isolated neutral Ne–Cl atom pair, lowest electronic state found, interaction energy divided by the bare nuclear Coulomb repulsion | scalar-relativistic r2SCAN (remark: not checked against measurements) | φ(r = 0.9 Å): 0.0209 | φ(r = 1 Å): 0.0150 | φ(r = 1.1 Å): 0.0112 | φ(r = 1.2 Å): 0.00857 | φ(r = 1.3 Å): 0.00664 | φ(r = 1.4 Å): 0.00508
an isolated pair of neutral P and W atoms, lowest electronic state found, the interaction energy over the bare nuclei's repulsion | scalar-relativistic r2SCAN (remark: not checked against measurements) | φ(r = 0.25 Å): 0.161 | φ(r = 0.3 Å): 0.123 | φ(r = 0.35 Å): 0.0961 | φ(r = 0.4 Å): 0.0763 | φ(r = 0.45 Å): 0.0609 | φ(r = 0.5 Å): 0.0486
isolated neutral Al–Se atom pair, lowest electronic state found, interaction energy divided by the bare nuclear Coulomb repulsion | scalar-relativistic r2SCAN (remark: not checked against measurements) | φ(r = 2 Å): -0.00117
isolated neutral C–Au atom pair, lowest electronic state found, interaction energy divided by the bare nuclear Coulomb repulsion | scalar-relativistic r2SCAN (remark: not checked against measurements) | φ(r = 0.2 Å): 0.219 | φ(r = 0.25 Å): 0.169 | φ(r = 0.3 Å): 0.133 | φ(r = 0.35 Å): 0.104 | φ(r = 0.4 Å): 0.0830 | φ(r = 0.45 Å): 0.0670
isolated neutral Si–Tc atom pair, lowest electronic state found, interaction energy divided by the bare nuclear Coulomb repulsion | scalar-relativistic r2SCAN (remark: not checked against measurements; r2SCAN's free Tc atom has a configuration that isn't the lowest in CCSD(T)) | φ(r = 1.5 Å): 0.00125 | φ(r = 1.6 Å): 0.000509 | φ(r = 1.8 Å): -0.000403 | φ(r = 2 Å): -0.000832
isolated neutral H–Ga atom pair, lowest electronic state found, interaction energy divided by the bare nuclear Coulomb repulsion | scalar-relativistic r2SCAN (remark: not checked against measurements) | φ(r = 1.2 Å): -0.00217 | φ(r = 1.3 Å): -0.00530
an isolated pair of neutral Mn and Sr atoms, lowest electronic state found, the interaction energy over the bare nuclei's repulsion | scalar-relativistic r2SCAN (remark: not checked against measurements) | φ(r = 1.2 Å): 0.00392 | φ(r = 1.3 Å): 0.00271 | φ(r = 1.4 Å): 0.00188 | φ(r = 1.5 Å): 0.00132 | φ(r = 1.6 Å): 0.000925 | φ(r = 1.8 Å): 0.000463
isolated neutral Cr–Pd atom pair, lowest electronic state found, interaction energy divided by the bare nuclear Coulomb repulsion | scalar-relativistic r2SCAN (remark: not checked against measurements) | φ(r = 2 Å): -0.000140 | φ(r = 2.2 Å): -0.000214